First-principles data

Bi₂FeGd₆ (P6̄2m) by PBEsol (remark: doubtful) -> density of states N(E) averaged over approximately E_F ± 0.4 eV 2.222 states/eV per atom, spin polarisation near the Fermi level -50.55 %, highest spin moment of any atom 7.311 Bohr magnetons